{"formula": "reaction Ti(N(CH3)2)2Cl2* → Ti(N(CH3)2)Cl2* + N(CH3)2* on Al-terminated γ-TiAl(110) precovered with 6.6 H per nm²", "case": "1.37 nm² cell", "xc": "rev-vdW-DF2", "remark": "counts from the reactant's rearranged layer", "Ti-N bond length in the transition state (breaking bond) [Å]": 3.47, "abs(ν_imag) at the TS, rigid slab [cm^-1]": 115, "net QTAIM charge on the adsorbate in the transition state [e]": -1.81, "ZPE(TS) − ZPE(reactant state) [eV]": -0.06}